According to r2SCAN+rVV10, polar orthorhombic (Pca21) Hf0.5Zr0.5O2 with Sr on 3.12% of the cation sites and compensating vacancies on 1.56% of the O sites (biaxially strained (-2%) (111) film, single Zr16Hf15SrO63 SQS, coherent polarization reversal, O-crossing path through Pbcm (cation planes traversed)) has a mean travel of the anions relative to the cations of 0.653 Å and an effective charge of an anion over its travel of -2.02 e.
At the r2SCAN+rVV10 level, Ce-substituted Pca2₁ ZrO2, 6.25% of cation sites ((001) film, +2% biaxial strain, Zr30Ce2O64 SQS cell, homogeneous polarization switching with polar and spacer layers interchanged) shows a mean travel of the anions relative to the cations of 0.506 Å and an effective charge of an anion over its travel of -1.87 e.
According to r2SCAN+rVV10, zinc- and titanium-codoped wurtzite GaN, with 16.7% and 16.7% of cation sites occupied, respectively (uniform switching path through layered-hexagonal, (0001) film, ε_biax = -2%, one quasirandom Ga32Zn8Ti8N48 cell) has a mean travel of the anions relative to the cations of 1.345 Å and an effective charge of an anion over its travel of -2.90 e.
At the r2SCAN+rVV10 level, polar orthorhombic (Pca21) HfO2 with Y on 6.25% of the cation sites and compensating vacancies on 1.56% of the O sites ((001) film, -1% biaxial strain, Hf30Y2O63 SQS cell, homogeneous polarization switching with polar and spacer layers interchanged) shows a mean travel of the anions relative to the cations of 0.553 Å and an effective charge of an anion over its travel of -1.98 e.